Computed values

Within GGA-PBEsol, Hf2Zr2Hg2C3 (#164) is found to have a modulus of elasticity in shear of 76 GPa and a Young's modulus (Y) of 196 GPa.
Within r²SCAN, CuAgAl (#10) is found to have a V/N of 15 Å3/atom.
SrGeTe2 (P4/mmm) was studied in r2SCAN+rVV10, where its ΔH_f equals -0.9 eV per atom.
CsAg2Te2 (#129) was studied in r²SCAN (remark: +0.55 eV on another face), where its COOH adsorption energy minus HCOO adsorption energy with the r2SCAN meta-GGA functional equals 0.07 eV.
BiPaO4 (I41/amd) was studied in r²SCAN, where its ΔH_f equals -2.8 eV per atom.
Within r2SCAN+rVV10, Ni6InTe (P-6m2) is found to have a ΔH_f of 0.0 eV per atom.
the VO[BO2F(OH)](011) surface (#19) was studied in r2SCAN+U+rVV10 (remark: perhaps lowered by a distortion), where its surface energy equals 0.4 J/m².
CaGa2Sb2 (R-3m) was studied in r²SCAN, where its modulus of elasticity in shear equals 31 GPa and its Young's modulus (Y) equals 76 GPa.